Simulation summary

DFT-r2SCAN predicts that zinc replacing copper (ZnCu) in cuprite (copper(I) oxide) (q = +1) (remark: such values missed their lab check, which had only other elements) has an initial-state Cu 2p BE shift vs. pristine bulk (one atom, 2.9 Å from defect center) of 0.86 eV, a Cu 2p BE(defective) − BE(pristine), initial state only, 4-atom mean for the lower-valued of 2 kinds of site at 3.0 Å from the defect centre of 0.54 eV, a mean Cu 2p BE shift vs. defect-free bulk in the initial-state approximation (5 atoms 3.0 Å from the defect centre, higher-valued of 2 groups at this distance) of 0.81 eV and a Cu 2p ΔBE (initial state, defective minus perfect crystal, 2-atom average at 3.1 Å from the defect center) of 0.53 eV.